amorphous HfO$_2$ with 6.7×10¹⁴ OH/cm², reaction O-H* + LaCp3 → O-La(C5H5)2* + CpH (LaCp3 = tris(cyclopentadienyl)lanthanum) at a full inhibitor layer of (dimethylamino)trimethylsilane (bound by SiMe3(NMe2) + H* → SiC3H9* + C2H7N; 2.5 per nm²), simulation cell cross-section 1.19 nm²; r²SCAN+rVV10 (remark: one patch of a glass that a learned potential made); d$_{TS}$(H–C), reacting atoms: 1.31 Å; d$_{TS}$(La–O), reacting atoms: 2.97 Å; d$_{TS}$(O–H), reacting atoms: 1.39 Å; shortest of the 5 reacting La–C distances at the transition state: 2.86 Å; reacting La-C distance at the transition state, longest of 5: 3.06 Å
amorphous SiO$_2$ with 4.1×10¹⁴ OH/cm², tricarbonyl(trimethylenemethane)ruthenium adsorbed on a full inhibitor layer of phenylphosphonic acid (bound by PhPO3H2 + OH* → PC6H6O3* + H2O; 3.4 per nm²), less one molecule per cell,, supercell area 1.45 nm², p$_{gas}$ = 10 Pa; transition-state theory on optB88-vdW//r²SCAN+rVV10 (remark: not checked against measurements; one patch of a glass that a learned potential made; the slab has a lower form; with estimated vibrations); log10 θ$_{eq}$ of the intact molecule at 250 °C, neglecting reactions: -4.4
bare W(110) surface, tetrakis(dimethylamido)hafnium adsorbed on a full inhibitor layer of diethyl disulfide (bound by Et2S2 → 2 C2H5S*; 2.7 per nm²), less one molecule per cell,, supercell area 1.48 nm², p$_{gas}$ = 10 Pa; transition-state theory on optB88-vdW//r²SCAN+rVV10 (remark: not checked against measurements; with estimated vibrations); log10 θ$_{eq}$ of the intact molecule at 250 °C, neglecting reactions: -5.2
pristine TiN(100), reaction RuCpEt(CO)2 → Ru(C5H5)(CO)2* + Et* (RuCpEt(CO)2 = dicarbonyl(cyclopentadienyl)(ethyl)ruthenium) at a full inhibitor layer of acetylacetone (enol) (bound by Hacac → C5H7O2* + ½ H2; 3.4 per nm²), less one molecule per cell,, supercell area 1.78 nm², p$_{gas}$ = 10 Pa; transition-state theory on optB88-vdW//r²SCAN+rVV10 (remark: not checked against measurements; its electronic state is in doubt; with estimated vibrations); Arrhenius activation energy of the reaction from the adsorbed state at 250 °C: 1.03 eV; base-10 logarithm of the unimolecular rate constant from the adsorbed state in s⁻¹ at 250 °C: 3.8; log10 of the reverse rate constant in s⁻¹ at 250 °C: 0.6; lg(r$_f$ / s⁻¹) per site, reverse reaction excluded, T = 250 °C: -5.2